Computed values

When HCHO adsorbed on the (0001) surface of Ru precovered with 1.9 chd per nm² (1.59 nm² cell, chd: 1,3-cyclohexadiene) is calculated with optB88-vdW//rev-vdW-DF2 (remark: the same calculation in rev-vdW-DF2 missed its lab check on clean surfaces), the adsorption energy, with more negative values meaning stronger binding is -1.46 eV. We ran r2SCAN on an In atom (bonded to 6 O; 3.58 Å from the defect) at interstitial H (charge -1; as H on metal; nearest metals Ga at 1.8 Å, In at 1.9 Å, Ga at 2.8 Å, Ga at 3.0 Å and Zn at 3.2 Å) in amorphous In-Ga-Zn-O (In:Ga:Zn = 1:4:1) (remark: such values missed their lab check, which had only other elements; a learned potential made the glass; usually not the lowest form at this charge) and found that its ¹¹⁵In C_Q is 178 MHz and its EFG asymmetry parameter η is 0.17.